formula	space group	system	method	remark	result
PtPdTeSe3	Pc	(010) surface plane, 18.0 Å slab	HSE06 hybrid DFT	-	work function 4.77 eV
Li4SnPbI8	P-1	-	r2SCAN meta-GGA	doubtful	hole mass (harmonic mean over directions) 0.586 m_e